Simulation summary

tetragonal CoNi5 (P4/mmm, No. 123) by r2SCAN → density of states within about 0.2 eV of the Fermi level 1.089 states/eV per atom, spin polarisation near the Fermi level -76.52 %, largest spin moment on one atom 1.946 μB
tetragonal Gd2InNi2 (P4/mbm, No. 127) by r2SCAN → density of states within about 0.2 eV of the Fermi level 0.728 states/eV per atom, spin polarisation near the Fermi level 0.50 %, shear modulus (Hill average) 35.08 GPa, Young's modulus (Hill average) 92.40 GPa, elastic constant C11 122.7 GPa, elastic constant C12 63.87 GPa
monoclinic AgCNS, -1.5% biaxial strain in the (100) plane by r2SCAN → electron effective mass 0.77 electron masses
tetragonal Rh2W (I4/mmm, No. 139) by RPA@r2SCAN → formation energy -0.14 eV per atom
Cd2SnS2Te (P3m1) by r2SCAN → density of states within about 0.2 eV of the Fermi level 0.086 states/eV per atom
orthorhombic C2H6Br5SeTa (Cmc21, No. 36), +1.6% biaxial strain in the (100) plane by HSE06+D3(BJ) → calculated smallest direct gap 2.966 eV, hole mass (harmonic mean over directions) 2.253 m_e, energy relative to the unstrained cell 0.615 meV/atom, mean in-plane stress, positive in tension 0.310 GPa
rhombohedral Cd5Mg2Te7 (R3m, No. 160) by PET-MAD-S 1.6 (machine-learned potential) → volume 34.7 Å³ per atom
monoclinic HKSe (P21/m, No. 11) by PET-MAD-S 1.6 (machine-learned potential) (remark: doubtful: it relaxed to a cell whose proportions differ from the given one's by over 8%) → volume 25.7 Å³ per atom